First-principles data

Crystal & Space group & Theory & Remark & Result & experimental value \\
\hline
Ba$_2$SeH$_2$ & P$\bar{3}$m1 & PBEsol & - & elastic stiffness coefficient c$_{13}$ 23.57 GPa; elastic stiffness coefficient c$_{33}$ 60.75 GPa; elastic stiffness coefficient c$_{44}$ 20.81 GPa; Poisson's ratio from the Hill-averaged bulk and shear moduli 0.266; v$_L$ (polycrystal) 3.620 km/s; transverse wave speed c$_T$ in a polycrystalline solid 2.044 km/s & - \\
VNb$_3$Te$_8$ & R$\bar{3}$m & rVV10 & not the ground state & elastic stiffness coefficient c$_{13}$ 14.66 GPa; elastic stiffness coefficient c$_{33}$ 47.89 GPa; elastic stiffness coefficient c$_{44}$ 9.28 GPa; maximum local spin moment 1.693 μB; Poisson's ratio from the Hill-averaged bulk and shear moduli 0.265 & - \\
Co$_3$Ti$_2$Sc & P4/mmm & PBEsol & - & elastic stiffness coefficient c$_{13}$ 138.9 GPa; elastic stiffness coefficient c$_{33}$ 215.1 GPa; elastic stiffness coefficient c$_{44}$ 61.15 GPa; maximum local spin moment 0.564 μB; Poisson's ratio from the Hill-averaged bulk and shear moduli 0.343; v$_L$ (polycrystal) 5.694 km/s & - \\
HfPt2Au & P4/mmm & PBEsol & - & elastic stiffness coefficient c$_{13}$ 147.3 GPa; elastic stiffness coefficient c$_{33}$ 399.8 GPa; elastic stiffness coefficient c$_{44}$ 85.55 GPa; Poisson's ratio from the Hill-averaged bulk and shear moduli 0.347 & - \\
CrPd4 & I4/m & PBEsol & not the ground state & elastic stiffness coefficient c$_{13}$ 163.2 GPa; elastic stiffness coefficient c$_{33}$ 230.9 GPa; elastic stiffness coefficient c$_{44}$ 88.59 GPa; maximum local spin moment 2.874 μB; Poisson's ratio from the Hill-averaged bulk and shear moduli 0.349; v$_L$ (polycrystal) 4.939 km/s & - \\
SnAt$_2$ & P6$_3$mc & rVV10 & - & elastic stiffness coefficient c$_{13}$ 13.09 GPa; elastic stiffness coefficient c$_{33}$ 27.34 GPa; elastic stiffness coefficient c$_{44}$ 8.21 GPa; Poisson's ratio from the Hill-averaged bulk and shear moduli 0.313 & - \\
FeMnCaSi$_2$ & I$\bar{4}$m2 & PBEsol & - & elastic stiffness coefficient c$_{13}$ 86.86 GPa; elastic stiffness coefficient c$_{33}$ 178.1 GPa; elastic stiffness coefficient c$_{44}$ 78.16 GPa; maximum local spin moment 1.953 μB; Poisson's ratio from the Hill-averaged bulk and shear moduli 0.272 & - \\
Ba2SrMg & P4mm & PBEsol & - & elastic stiffness coefficient c$_{13}$ 10.43 GPa; elastic stiffness coefficient c$_{33}$ 14.04 GPa; elastic stiffness coefficient c$_{44}$ 11.57 GPa; Poisson's ratio from the Hill-averaged bulk and shear moduli 0.248; v$_L$ (polycrystal) 2.530 km/s; transverse wave speed c$_T$ in a polycrystalline solid 1.464 km/s & - \\
Al$_4$NiRh$_5$ & P4/mmm & PBEsol & - & elastic stiffness coefficient c$_{13}$ 167.2 GPa; elastic stiffness coefficient c$_{33}$ 322.9 GPa; elastic stiffness coefficient c$_{44}$ 122.8 GPa; maximum local spin moment 0.819 μB; Poisson's ratio from the Hill-averaged bulk and shear moduli 0.294; v$_L$ (polycrystal) 6.379 km/s & - \\
ZnBaSe$_2$ & P4$_2$/m & PBEsol & - & elastic stiffness coefficient c$_{13}$ 21.57 GPa; elastic stiffness coefficient c$_{33}$ 54.80 GPa; elastic stiffness coefficient c$_{44}$ 16.63 GPa; Poisson's ratio from the Hill-averaged bulk and shear moduli 0.291; v$_L$ (polycrystal) 3.154 km/s; transverse wave speed c$_T$ in a polycrystalline solid 1.713 km/s & - \\
CrPd8 & I4/mmm & PBEsol & not the ground state & elastic stiffness coefficient c$_{13}$ 172.2 GPa; elastic stiffness coefficient c$_{33}$ 246.4 GPa; elastic stiffness coefficient c$_{44}$ 91.47 GPa; maximum local spin moment 2.569 μB; Poisson's ratio from the Hill-averaged bulk and shear moduli 0.352; v$_L$ (polycrystal) 4.946 km/s & - \\
RhMnTiHf & P4mm & PBEsol & - & elastic stiffness coefficient c$_{13}$ 131.2 GPa; elastic stiffness coefficient c$_{33}$ 348.6 GPa; elastic stiffness coefficient c$_{44}$ 63.23 GPa; Poisson's ratio from the Hill-averaged bulk and shear moduli 0.322; v$_L$ (polycrystal) 5.305 km/s; transverse wave speed c$_T$ in a polycrystalline solid 2.716 km/s & - \\
SnAuBa & P$\bar{6}$m2 & PBEsol & - & elastic stiffness coefficient c$_{13}$ 36.89 GPa; elastic stiffness coefficient c$_{33}$ 31.98 GPa; elastic stiffness coefficient c$_{44}$ 24.78 GPa; Poisson's ratio from the Hill-averaged bulk and shear moduli 0.301; v$_L$ (polycrystal) 2.810 km/s; transverse wave speed c$_T$ in a polycrystalline solid 1.498 km/s & - \\
Ta$_2$Na$_2$SeS$_3$ & P3m1 & PBEsol & - & elastic stiffness coefficient c$_{13}$ 39.99 GPa; elastic stiffness coefficient c$_{33}$ 136.4 GPa; elastic stiffness coefficient c$_{44}$ 41.82 GPa; Poisson's ratio from the Hill-averaged bulk and shear moduli 0.236; v$_L$ (polycrystal) 4.739 km/s; transverse wave speed c$_T$ in a polycrystalline solid 2.784 km/s & - \\
Mg2RhAu & P4/mmm & PBEsol & - & elastic stiffness coefficient c$_{13}$ 84.34 GPa; elastic stiffness coefficient c$_{33}$ 173.8 GPa; elastic stiffness coefficient c$_{44}$ 67.77 GPa; Poisson's ratio from the Hill-averaged bulk and shear moduli 0.310 & - \\
PtCo$_4$Ir & P$\bar{3}$m1 & r2SCAN & - & elastic stiffness coefficient c$_{13}$ 131.9 GPa; elastic stiffness coefficient c$_{33}$ 411.7 GPa; elastic stiffness coefficient c$_{44}$ 89.44 GPa; maximum local spin moment 2.043 μB; Poisson's ratio from the Hill-averaged bulk and shear moduli 0.292; v$_L$ (polycrystal) 5.324 km/s & - \\
Ca2BiF & P4/nmm & PBEsol & - & elastic stiffness coefficient c$_{13}$ 19.28 GPa; elastic stiffness coefficient c$_{33}$ 118.1 GPa; elastic stiffness coefficient c$_{44}$ 17.18 GPa; Poisson's ratio from the Hill-averaged bulk and shear moduli 0.261; v$_L$ (polycrystal) 3.913 km/s; transverse wave speed c$_T$ in a polycrystalline solid 2.224 km/s & - \\
Mn$_3$Si & R$\bar{3}$m & r2SCAN & - & elastic stiffness coefficient c$_{13}$ 51.45 GPa; elastic stiffness coefficient c$_{33}$ 355.2 GPa; elastic stiffness coefficient c$_{44}$ 73.58 GPa; maximum local spin moment 2.503 μB; Poisson's ratio from the Hill-averaged bulk and shear moduli 0.269; v$_L$ (polycrystal) 6.293 km/s & Mn3Si (Heusler type, Fm-3m): ordered moment 2 μB (for Mn, Mn I site, approximate) \\
Ni$_8$Ti & I4/mmm & PBEsol & - & elastic stiffness coefficient c$_{13}$ 185.6 GPa; elastic stiffness coefficient c$_{33}$ 300.1 GPa; elastic stiffness coefficient c$_{44}$ 139.5 GPa; maximum local spin moment 0.314 μB; Poisson's ratio from the Hill-averaged bulk and shear moduli 0.308; v$_L$ (polycrystal) 6.320 km/s & - \\
TaNi & P4/nmm & PBEsol & - & elastic stiffness coefficient c$_{13}$ 181.0 GPa; elastic stiffness coefficient c$_{33}$ 343.1 GPa; elastic stiffness coefficient c$_{44}$ 110.6 GPa; Poisson's ratio from the Hill-averaged bulk and shear moduli 0.332; v$_L$ (polycrystal) 4.949 km/s; transverse wave speed c$_T$ in a polycrystalline solid 2.480 km/s & - \\
AlNiGd & P$\bar{6}$2m & PBEsol & - & elastic stiffness coefficient c$_{13}$ 87.63 GPa; elastic stiffness coefficient c$_{33}$ 128.1 GPa; elastic stiffness coefficient c$_{44}$ 59.10 GPa; maximum local spin moment 6.989 μB; Poisson's ratio from the Hill-averaged bulk and shear moduli 0.327; v$_L$ (polycrystal) 4.407 km/s & - \\
Bi$_2$SrBaLi$_2$ & P$\bar{3}$m1 & PBEsol & - & elastic stiffness coefficient c$_{13}$ 20.01 GPa; elastic stiffness coefficient c$_{33}$ 37.96 GPa; elastic stiffness coefficient c$_{44}$ 27.36 GPa; Poisson's ratio from the Hill-averaged bulk and shear moduli 0.191; v$_L$ (polycrystal) 3.218 km/s; transverse wave speed c$_T$ in a polycrystalline solid 1.988 km/s & - \\
Ni$_4$PtFe$_4$Mn & P4mm & PBEsol & - & elastic stiffness coefficient c$_{13}$ 152.9 GPa; elastic stiffness coefficient c$_{33}$ 318.2 GPa; elastic stiffness coefficient c$_{44}$ 141.5 GPa; maximum local spin moment 2.671 μB; Poisson's ratio from the Hill-averaged bulk and shear moduli 0.271; v$_L$ (polycrystal) 5.789 km/s & - \\
Co$_4$Fe$_3$ & I4/mmm & PBEsol & - & elastic stiffness coefficient c$_{13}$ 179.3 GPa; elastic stiffness coefficient c$_{33}$ 311.2 GPa; elastic stiffness coefficient c$_{44}$ 151.9 GPa; maximum local spin moment 2.730 μB; Poisson's ratio from the Hill-averaged bulk and shear moduli 0.288; v$_L$ (polycrystal) 6.502 km/s & - \\
CoRu$_4$ & R$\bar{3}$m & PBEsol & - & elastic stiffness coefficient c$_{13}$ 137.8 GPa; elastic stiffness coefficient c$_{33}$ 623.4 GPa; elastic stiffness coefficient c$_{44}$ 159.0 GPa; maximum local spin moment 1.222 μB; Poisson's ratio from the Hill-averaged bulk and shear moduli 0.250; v$_L$ (polycrystal) 6.766 km/s & - \\
La2PTe & R3m & PBEsol & - & elastic stiffness coefficient c$_{13}$ 50.61 GPa; elastic stiffness coefficient c$_{33}$ 124.0 GPa; elastic stiffness coefficient c$_{44}$ 49.02 GPa; Poisson's ratio from the Hill-averaged bulk and shear moduli 0.279; v$_L$ (polycrystal) 4.327 km/s; transverse wave speed c$_T$ in a polycrystalline solid 2.394 km/s & - \\
ZrTaIr2 & P4/mmm & PBEsol & - & elastic stiffness coefficient c$_{13}$ 194.8 GPa; elastic stiffness coefficient c$_{33}$ 405.4 GPa; elastic stiffness coefficient c$_{44}$ 86.63 GPa; Poisson's ratio from the Hill-averaged bulk and shear moduli 0.351; v$_L$ (polycrystal) 4.529 km/s; transverse wave speed c$_T$ in a polycrystalline solid 2.169 km/s & - \\
Bi$_2$MgTe$_4$ & R$\bar{3}$m & rVV10 & - & elastic stiffness coefficient c$_{13}$ 24.35 GPa; elastic stiffness coefficient c$_{33}$ 45.44 GPa; elastic stiffness coefficient c$_{44}$ 21.34 GPa; Poisson's ratio from the Hill-averaged bulk and shear moduli 0.276 & - \\
Al$_4$AgCo$_2$ & R$\bar{3}$m & PBEsol & - & elastic stiffness coefficient c$_{13}$ 64.96 GPa; elastic stiffness coefficient c$_{33}$ 271.5 GPa; elastic stiffness coefficient c$_{44}$ 40.25 GPa; maximum local spin moment 0.614 μB; Poisson's ratio from the Hill-averaged bulk and shear moduli 0.314; v$_L$ (polycrystal) 5.869 km/s & - \\
BiSr$_2$I & R$\bar{3}$m & PBEsol & - & elastic stiffness coefficient c$_{13}$ 15.21 GPa; elastic stiffness coefficient c$_{33}$ 29.27 GPa; elastic stiffness coefficient c$_{44}$ 14.84 GPa; Poisson's ratio from the Hill-averaged bulk and shear moduli 0.255; v$_L$ (polycrystal) 2.751 km/s; transverse wave speed c$_T$ in a polycrystalline solid 1.577 km/s & - \\
HgCuAgSiS$_4$ & I$\bar{4}$ & PBEsol & - & elastic stiffness coefficient c$_{13}$ 66.02 GPa; elastic stiffness coefficient c$_{33}$ 91.01 GPa; elastic stiffness coefficient c$_{44}$ 30.08 GPa; Poisson's ratio from the Hill-averaged bulk and shear moduli 0.362; v$_L$ (polycrystal) 4.443 km/s; transverse wave speed c$_T$ in a polycrystalline solid 2.064 km/s & - \\
LiYPo2 & R-3m & PBEsol & - & elastic stiffness coefficient c$_{13}$ 20.03 GPa; elastic stiffness coefficient c$_{33}$ 52.10 GPa; elastic stiffness coefficient c$_{44}$ 18.02 GPa; Poisson's ratio from the Hill-averaged bulk and shear moduli 0.253; v$_L$ (polycrystal) 2.882 km/s; transverse wave speed c$_T$ in a polycrystalline solid 1.657 km/s & - \\